Calculated properties

## Sr2ZnUO6 (P21/c)
r²SCAN results
C44: 62.6 GPa
C55: 52.7 GPa
C66: 34.9 GPa
C15: 2.0 GPa
C25: 3.9 GPa
C35: -4.9 GPa

## Sb3Se4 (#12)
r²SCAN+rVV10 results
C11: 51.8 GPa
C12: 28.4 GPa
C13: 14.2 GPa
C22: 86.8 GPa
C23: 27.5 GPa
C33: 35.3 GPa

## Eu4Sb2O (#139)
r²SCAN+rVV10 results
C11: 109 GPa
C12: 23.8 GPa
C13: 25.8 GPa
C33: 93.9 GPa
C44: 24.5 GPa
C66: 38.0 GPa

## β-Ti2Se
r²SCAN results
C44: 89.0 GPa
C55: 76.4 GPa
C66: 93.1 GPa

## BaTiTe3 (#194)
r²SCAN+rVV10 results
remark: elastically unstable
C11: 54.7 GPa
C12: 34.3 GPa
C13: 21.4 GPa
C33: 73.0 GPa
C44: -10.3 GPa

## SrY2S4 (#63)
r²SCAN+rVV10 results
C44: 31.7 GPa
C55: 28.6 GPa
C66: 50.6 GPa

## Nb3Al2 (P4/mbm)
r²SCAN results
C11: 291 GPa
C12: 108 GPa
C13: 108 GPa
C33: 261 GPa
C44: 124 GPa
C66: 107 GPa

## Hf5CN4 (#87)
r²SCAN results
C16: 35.5 GPa